Compound	Method	Remark	Substitution energy (Ru taken from solid Ru, Rh returned to solid Rh) [eV]	Segregation energy (from the like site 5.2 Å deep, negative if this site is favored) [eV]
Ru substituting for one Rh atom at a depth of 1.2 Å in Rh(110)	r2SCAN+rVV10 on rescaled rev-vdW-DF2 geometries	the same calculation in rev-vdW-DF2 missed its lab check on pure metals	0.02	-0.01